First-principles data

LDA (VWN) predicts that ordered NpAs0.5P0.5 in P4/mmm (remark: doubtful: it includes the strain energy of another functional's geometry) has a mixing enthalpy with respect to Pm-3m NpAs and Pm-3m NpP of 16.32 meV atom⁻¹.